## Zr2CrZn (space group P4/mmm), (110) surface, 6.9 Å film
r2SCAN+rVV10 results
E_vac − E_F: 4.3 eV

## palladium bismuth selenide Pd5BiSe2, substitutional In on the Bi site in a sheet, substituted fraction x = 1/4
r2SCAN+SOC results
E_vac − E_F: 4.9 eV

## VSnS4 (space group P21/c), (001) surface, 9.3 Å film
HSE06 hybrid DFT results
remark: doubtful
E_vac − E_F: 4.8 eV

## MgMnGe (space group P4/nmm), (100) surface, 5.7 Å film
DFT (PBEsol) results
E_vac − E_F: 4.1 eV

## BaZnInGa2 intermetallic (space group Imm2, no. 44), (100) facet, thickness t = 11.3 Å
r2SCAN meta-GGA results
E_vac − E_F: 3.5 eV

## barium palladium germanide BaPd2Ge (space group R-3m, no. 166), (11-20) facet, thickness t = 8.7 Å
r2SCAN meta-GGA results
E_vac − E_F: 3.2 eV

## Zr4FeGa intermetallic (space group P4/mcc, no. 124), (110) facet, thickness t = 13.7 Å
N12 results
E_vac − E_F: 2.9 eV

## Y3Pd3Ag2 intermetallic (space group P63/mcm, no. 193), (10-11) facet, thickness t = 8.8 Å
r2SCAN meta-GGA results
E_vac − E_F: 3.5 eV

## U2Ni3Al (space group P63/mmc), (10-10) surface, 4.5 Å film
DFT-LDA results
E_vac − E_F: 3.7 eV

## hafnium cobalt arsenide HfCo4As2 (space group P42/mnm, no. 136), (100) facet, thickness t = 10.4 Å
DFT (PBEsol) results
E_vac − E_F: 4.9 eV

## Ir2AuSi2 (space group I4/mmm), (101) surface, 10.4 Å film
r2SCAN+SOC results
E_vac − E_F: 4.6 eV

## lanthanum bismuth telluride LaBiTe (space group Pnma, no. 62), (100) facet, thickness t = 8.0 Å
HSE06 hybrid DFT results
E_vac − E_F: 4.4 eV

## SrRuGa, (101) film, about 8 Å thick (on the ordered crystal's own axes), with Ge for the outermost Ga
MS-PBEl results
E_vac − E_F: 3.6 eV

## Nb2Mo (space group I4/mmm), (001) surface, 14.6 Å film
DFT-LDA results
E_vac − E_F: 3.4 eV

## Ca2Ni2Ga3 intermetallic (space group C2/m, no. 12), (100) facet, thickness t = 4.5 Å
SG4 results
E_vac − E_F: 2.5 eV

## Cu2InSn intermetallic (space group Pmmn, no. 59), (001) facet, thickness t = 7.1 Å
DFT (PBEsol) results
E_vac − E_F: 3.9 eV

## TaNiP (space group Pnma), (100) surface, 9.1 Å film
DFT (PBEsol) results
E_vac − E_F: 5.0 eV

## Sr3Mg2Al4 (space group C2/m), (010) surface, 7.2 Å film
vdW-DF3-opt1 results
E_vac − E_F: 3.0 eV

## lanthanum ruthenium silicide LaRuSi2 (space group P21/m, no. 11), (010) facet, thickness t = 6.1 Å
r2SCAN meta-GGA results
E_vac − E_F: 3.7 eV

## TiNbMo4 (space group Cmmm), (010) surface, 14.3 Å film
SG4 results
E_vac − E_F: 3.9 eV

## MgAu2AgAl2 intermetallic (space group P-3m1, no. 164), (10-10) facet, thickness t = 3.9 Å
r2SCAN meta-GGA results
E_vac − E_F: 4.1 eV

## Hf2NbAl intermetallic (space group Cmcm, no. 63), (010) facet, thickness t = 14.8 Å
r2SCAN meta-GGA results
E_vac − E_F: 3.8 eV

## CoPt2Cu, (110) film, about 8 Å thick
DFT (PBEsol) results
E_vac − E_F: 5.2 eV

## strontium yttrium selenide SrY4Se5 (space group C2/m, no. 12), (100) facet, thickness t = 11.8 Å
DFT (PBEsol) results
E_vac − E_F: 3.4 eV